compound	space group	case	theory	remark	result	observed
ReFeGe	P6₃/mmc	-	r2SCAN+SOC	-	electronic density of states near the Fermi level (within about 0.2 eV) 0.819 states/eV per atom; maximum atom-resolved spin moment 2.380 μ_B; largest magnitude of the atomic orbital moment μL 0.112 μ_B	-
PdNi₄Ag	F-43m	-	DFT (r2SCAN)	doubtful: a missing or small moment may come from starting with too little spin, or none	electronic density of states near the Fermi level (within about 0.2 eV) 1.238 states/eV per atom	-
hafnium germanate (HfGeO₄)	Cmmm	-	r2SCANh	-	theoretical direct gap Eg,dir 3.200 eV; median photon energy hν for optical transitions 11.23 eV	-
C₂F₆Hg₂O₆Se₂	P-1	P = 1.5 GPa	HSE06+D3	-	lattice constant a 5.143 Å; cell length b 5.389 Å; cell length c 9.737 Å; crystallographic density Dx 4.951 g/cc; average nearest-neighbor distance 1.554 Å; average of the 3 shortest interatomic distances from the Se site 1.628 Å	-
α-Zn3P2	P42/nmc	-3% biaxial strain in the (001) plane	GW (G₀W₀@r2SCAN)	-	theoretical direct gap Eg,dir 0.747 eV	unstrained Zn3P2 (P42/nmc): band gap 1.5 eV
Ru₂AlB₂	Cmmm	-	MACE-MPA-0 (machine-learned potential)	doubtful: it relaxed to a cell whose proportions differ from the given one's by over 8%	E_form -0.37 eV per atom	-
BaAuGa₂	Cmcm	with the lattice vectors of BaCuGa₂	PET-OMAD-S (machine-learned potential)	-	shear modulus (VRH average) 23.48 GPa; E_Hill 63.49 GPa; Poisson's ratio (Voigt–Reuss–Hill average) 0.352; polycrystalline longitudinal elastic wave velocity vl 3.394 km s⁻¹; transverse acoustic velocity vT in polycrystalline form 1.623 km s⁻¹; θD from elastic constants 193.8 K	-
Al₉Tl₃N₂	P-3m1	-	HSEsol	-	volume 17.9 Å3/atom	-
Hf₃TiFe₄	P4/mmm	-	DFT-PBEsol	-	c33 363.0 GPa; c44 65.68 GPa; Poisson's ratio (Voigt–Reuss–Hill average) 0.305; polycrystalline longitudinal elastic wave velocity vl 5.114 km s⁻¹; transverse acoustic velocity vT in polycrystalline form 2.711 km s⁻¹; θD from elastic constants 372.0 K	-
CuVO₃	Im-3	-2% isotropic strain within the (001) plane	DFT (r2SCAN)	-	theoretical band gap Eg 0.00 eV	-
La₄GePTe₂	Imma	Imma atomic arrangement with 62% mixed pairs	r2SCAN+SOC	-	electronic density of states near the Fermi level (within about 0.4 eV) 0.358 states/eV per atom	-
Sr₂PtIn₃Ga₄	P-4m2	-	optB88-vdW	doubtful	electronic density of states near the Fermi level (within about 0.2 eV) 0.371 states/eV per atom	-
InAl2B5N8	P3m1	-	rVV10	-	volume 11.3 Å3/atom	-
RuCo₆Ag₃	P3m1	-	DFT-PBEsol	-	volume 12.7 Å3/atom	-
HfSn₂S₅Se	Cm	-	r2SCANh	-	theoretical direct gap Eg,dir 1.926 eV	-
NiPt₅Cu₄	P4/mmm	-	hybrid DFT (HSE06)	-	volume 13.6 Å3/atom	-
Zn4SSe3	Pm	-	DFT-PBEsol	-	theoretical band gap Eg 1.38 eV	-
C₁₈H₁₀Cl₂O₂S₂	P-1	P = 2 GPa	r2SCAN+D3(BJ)	doubtful	mh* (harmonic average over directions) 3.519 m0	-
AuAlSiSe4	I-4	-	DFT (LDA)	-	volume 22.7 Å3/atom	-
Ti5In4Al	P4/mmm	-	OFR2	doubtful: it includes the strain energy of another functional's geometry	E_form -0.27 eV per atom	-
Ru3PtNiAl5	P4mm	-	SevenNet-l3i5 (machine-learned potential)	-	bulk modulus K 182 GPa	-
Ag₂AsOF₅	Imm2	-1% isotropic strain within the (001) plane	DFT (r2SCAN)	-	volume 16.8 Å3/atom	-
ScMgAg2Au3	C2	-	DFT-PBEsol	-	E_form -0.39 eV per atom	-
Fe3Au5	P2/m	-	DFT-PBEsol	not the ground state	crystallographic density Dx 15.58 g/cc; average nearest-neighbor distance 2.665 Å; lattice constant a 5.400 Å; cell length b 4.307 Å; cell length c 10.89 Å; lattice parameter β (conventional cell) 104.1 °	-
OsN₃O₃Br	P6₃mc	-	r2SCAN+D3(BJ)	doubtful: two programs disagree under rVV10	mh* (harmonic average over directions) 2.899 m0	-
MgCdCu₄O₆	Pmm2	-	DFT (r2SCAN)	-	crystallographic density Dx 6.256 g/cc; average nearest-neighbor distance 1.944 Å; lattice constant a 4.000 Å; cell length b 9.795 Å; cell length c 3.299 Å; average of the 6 shortest interatomic distances from the Mg site 2.129 Å	-
HfZr₂S₂Se₄	P3m1	-	rev-vdW-DF2	-	c33 39.89 GPa; c44 11.76 GPa; Poisson's ratio (Voigt–Reuss–Hill average) 0.215	-
Ta₃Zr₂CN₄	P3m1	-	SG4	-	volume 11.3 Å3/atom	-
silyl fluoride (SiH₃F)	P2₁/c	+2.25% shear deformation between [001] and [010]	HSE06+D3	-	theoretical band gap Eg 7.61 eV	-
Ni₂CuSn₄	R-3m	-	DFT (r2SCAN)	-	electronic density of states near the Fermi level (within about 0.2 eV) 0.327 states/eV per atom	-
Zr₆PdSe₂	P-62m	P = 15 GPa	DFT-PBEsol	-	volume 17.7 Å3/atom	-
SrIr₂P₂	I4/mmm	-1.5% uniaxial strain parallel to [110]	SG4	-	electronic density of states near the Fermi level (within about 0.2 eV) 0.381 states/eV per atom; energy difference ΔE with respect to the unstrained lattice 3.959 meV atom⁻¹; σ_uniaxial (tensile > 0) -4.794 GPa	-